Simulation summary

Task: estimate the ωB97M-V//ωB97X-D3(BJ) result for gaseous GaH2(hmds) (name: (bis(trimethylsilyl)amido)dihydridogallium).
Answer: ionisation energy (vertical) 8.82 eV